## dehydrated amorphous SiO₂ with strained, exposed Si sites and 1.4 free OH/nm², surface O atom (bonded to 2 Si, and to Hf of the adsorbate; 0.6 Å below the adsorbate-free surface's top heavy atom) beside intact adsorbed HfCp(NMe2)3, adsorbed at an areal density of 0.69/nm²
r²SCAN+rVV10 results
remark: one small patch, and a learned potential made the glass; the surface is metastable, as it has a lower form; partly dissociated, with a bond stretched by over 18%
min. O-Si bond distance: 1.69 angstrom
maximum bond distance r_max(O–Si): 1.99 angstrom
length of the O-Hf bond to the adsorbed species: 2.04 angstrom

## an isolated pair of neutral F and Y atoms, lowest electronic state found, relative to the separate atoms
scalar-relativistic r²SCAN results
remark: not checked against measurements
interatomic potential energy U(r) at r = 1 Å: 47.44 eV
interatomic potential energy U(r) at r = 1.1 Å: 27.68 eV
interatomic potential energy U(r) at r = 1.2 Å: 14.94 eV
interatomic potential energy U(r) at r = 1.3 Å: 6.599 eV
interatomic potential energy U(r) at r = 1.4 Å: 1.090 eV
interatomic potential energy U(r) at r = 1.5 Å: -2.469 eV

## clean Ru(0001), reaction Hf(NMe2)4 → C8H23HfN4* + H* (by C-H scission; Hf(NMe2)4 = tetrakis(dimethylamido)hafnium) at a full inhibitor layer of trichloro(propyl)silane (bound by Si(nPr)Cl3 → SiC3H7Cl* + 2 Cl*; 1.3 per nm²), lateral cell area 1.57 nm², under 10 Pa of gas
transition-state theory on r²SCAN+rVV10 results
remark: not checked against measurements; assumes that the H is carried off; with estimated vibrations
log10 of the net turnover frequency in s⁻¹ at 150 °C, neglecting competing reactions: 4.1
log10 of the net turnover frequency in s⁻¹ at 250 °C, neglecting competing reactions: 4.1
log10 of the net turnover frequency in s⁻¹ at 350 °C, neglecting competing reactions: 4.0

## Σ13 (320)[001] symmetric tilt grain boundary in β-Sn
r2SCAN results
remark: this method missed its lab check; r2SCAN puts another bulk phase lower; may depend on the cell's size
σ_GB (grain boundary energy): 0.298 J m⁻²
GB excess volume per unit area: 0.08 angstrom